Computed values

With DD-PBE0 on HSE06 geometries, we obtain for the complex formed by a phosphorus-on-silicon substitution and a phosphorus-on-silicon substitution (PSi–PSi) in β-Si<sub>3</sub>N<sub>4</sub> (charge +1, spin 1/2, about C1 symmetry, nucleus: N with 1 P at 1.69 Å and 2 Si at 1.72 to 1.76 Å, 1.69 Å from the atom with the most spin) (remark: this charge is never the stable one) a ¹⁴N Fermi contact hyperfine constant of 48.3 MHz, a ¹⁴N anisotropic hyperfine constant b (A∥ = a + 2b) of 4.38 MHz, a ¹⁴N quadrupole coupling constant e²qQ/h of -2.75 MHz and a spin density integrated over the atom's Voronoi cell of 0.100 electrons.